GaN, (001)-oriented slab, approx. thickness 8 Å, Ti instead of the outermost Ga; PW91; calculated band-gap energy: 0.00 eV
WMo3N2 (#44); PBEsol; calculated band-gap energy: 0.00 eV
Al12As9Sb2P (#6); HSE06; calculated band-gap energy: 1.90 eV
In2SbBi (#160), (11-20) face, 9.5 Å thick film; HSE06; calculated band-gap energy: 0.82 eV
beta-RuP4 (#2), (001) face, 11.7 Å thick film; PBE0@PBE (remark: doubtful: the step to a band edge, which was taken from another method's bands, may not hold here); calculated band-gap energy: 1.58 eV; vs observed: bulk RuP4 (h, triclinic, P-1): band gap 0.64 eV (powder, 400 to 550 K, thermal gap, twice the resistivity activation energy, resistivity vs temperature)
GaNbSi2 (P21), (001) surface, 5.0 Å film; PBE; calculated band-gap energy: 0.00 eV
ZnGeAs2, (110)-oriented slab, with a thickness of about 8 Å; HSE06; calculated band-gap energy: 0.94 eV
CaPd2Si2 (I4/mmm); PBEsol; calculated band-gap energy: 0.00 eV